rhombohedral Pb7S2SeTe4 in R3m by PET-MAD-S 1.6 (machine-learned potential) → Voigt–Reuss–Hill shear modulus 22.75 GPa, aggregate Young's modulus Y (VRH) 58.28 GPa, elastic constant C11 72.92 GPa, elastic constant C12 24.95 GPa, elastic constant C13 35.05 GPa, elastic constant C33 63.06 GPa
HfV3Al2C2 in P3m1 by PET-OMat-S (machine-learned potential) → volume per atom 13 Å3/atom
monoclinic Ag6In in C2/m by r2SCAN+SOC → electronic density of states near the Fermi level (within about 0.2 eV) 0.267 states/eV per atom
rhombohedral Cu2SnCl6 in R-3 by HSE06+D3 (remark: without LO-TO splitting) → top zone-centre optical mode 303 cm^-1
rhombohedral MgSc2HfO6 in R3 by PBEsol → volume per atom 11 Å3/atom
cubic Cs2NaLuF6 in Fm-3m by PBEsol (remark: without LO-TO splitting) → top zone-centre optical mode 476 cm^-1
monoclinic Cs2CaCd2Te4 in C2/m by PET-MAD-S 1.6 (machine-learned potential) → frequency of the lowest Γ-point optical mode (negative values denote imaginary frequencies) 41.93 cm^-1
monoclinic Na2YSbO4 in P2/m by r2SCAN+D3(BJ) (remark: without LO-TO splitting) → top zone-centre optical mode 491 cm^-1